crystal & symmetry & method & m$_e$* [m₀] \\
\hline
La$_2$AlGaO$_6$ & R$\bar{3}$ & PBEsol+SOC & 1.32 \\